Simulation summary

Calculations on a slab cut parallel to the (100) plane of Hf5C4N (slab thickness ca. 11 Å, Miller indices {310} in the underlying cubic lattice, B substitution at the outermost C positions) with PBEsol yield a mean distance to the nearest neighbour of 2.212 Å, a height between the outermost atoms of 10.36 Å and a distance from a replaced site to the nearest atom of the rest of the film of 2.299 Å.

Calculations on Al substituting for Ti in Ti3Pt in Pm-3n (1 in 24) with r²SCAN+SOC yield a density of states within about 0.4 eV of the Fermi level of 1.097 states/eV per atom.

With r²SCAN+D3(BJ)-ATM, we obtain for a Nb_Hg center in stannite-type Cu2HgGeS4 (substitution level 1/5) a net spin moment of the cell of 1 μB and a largest spin moment on one atom of 0.702 μB.

With HSE06, we obtain for Zn substituting for Ga in In2GaAlSb4 in P-4m2 (1 in 4) (remark: doubtful: it includes the strain energy of another functional's geometry) a substitution energy of 0.66 eV.

With r2SCAN, we obtain for a (010)-oriented surface of Ca2Pt2GaSn3 in Cm (6.6-Å-thick slab) a surface energy of 0.95 J/m2.

With r²SCAN+D3(BJ)+SOC, we obtain for a (110)-oriented surface of Pd4AuSn in C2/m (14.2-Å-thick slab) a density of states within about 0.2 eV of the Fermi level of 0.429 states/eV per atom.

Calculations on an In_Si center in ZrPtSi in Pnma (substitution level 1/8) with PET-MAD-S 1.6 (machine-learned potential) yield a substitution energy of 1.84 eV.

With PET-MAD-S 1.6 (machine-learned potential), we obtain for BaPtBi in P63/mmc a volume of 31.7 Å³/atom.